r2SCAN molecular dynamics predicts that one impact of a neutral 15 eV He atom on clean W(100) (target at 0 K, bombarded at normal incidence, line of incidence 1.27 Å from W in the surface plane and 1.01 Å from W 1.5 Å beneath it, depth zero at the highest host atom, negative on the vacuum side) (remark: one trajectory, not a mean) has a ΔE_pot(t = 0.5 fs) of 0.04 eV, a ΔE_pot(t = 2.9 fs) of 0.15 eV, a ΔE_pot(t = 5.3 fs) of 0.45 eV, a ΔE_pot(t = 7.8 fs) of 1.24 eV, a ΔE_pot(t = 10.4 fs) of 4.19 eV and a ΔE_pot(t = 13.5 fs) of 5.93 eV.